First-principles data

CdPb4Te5 in #139 by DFT (PBEsol) -> volume 32 Å³/atom
Ga2Al2P3Bi in P3m1 by DFT (PBEsol) -> volume 23 Å³/atom
Ni2Ge in #194, +0.5% equibiaxial strain in (11-20) by HSE06 hybrid DFT -> volume 12 Å³/atom
scheelite-type CaWO4 by DFT (PBEsol) -> formation energy -2.7 eV/atom [measured: formation enthalpy -1641 kJ/mol (tetragonal)]
CaSn2 in #227 by DFT-LDA -> volume 27 Å³/atom
RuPt2Al3 in #123 by PET-MAD-S 1.6 (machine-learned potential) -> volume 14 Å³/atom
Fe2Pd3Cu in #123 by HSE06 hybrid DFT (remark: without LO-TO splitting) -> highest zone-center phonon 234 cm-1
CsCu2BiCl6 in R-3, at 0.5 GPa by DFT (PBEsol) -> volume 31 Å³/atom
CsZnScF6 in #149 by DFT-LDA -> electron effective mass 0.63 m_e
RhPtNi2Cu4 in Fmm2 by HSE06 hybrid DFT -> volume 13 Å³/atom
Cu2In2SeSTe2 in #5 by r2SCAN meta-GGA -> highest zone-centre vibration of the computed cell 272.5 cm⁻¹
Cu3Mn in #166 by DFT (PBEsol) (remark: not the ground state; without LO-TO splitting) -> highest zone-center phonon 277 cm-1
CaSiPAs in #24 by DFT (PBEsol) -> volume 22 Å³/atom
YPSe4 in #2, under 1 GPa by rVV10 -> lowest optical phonon at the zone centre (negative if imaginary) 52.48 cm⁻¹
CsCl-type RuSi by r²SCAN-L -> density of states within about 0.2 eV of the Fermi level 0.143 states/eV per atom
K2Ca2PAs in #99 by HSE06 hybrid DFT -> volume 33 Å³/atom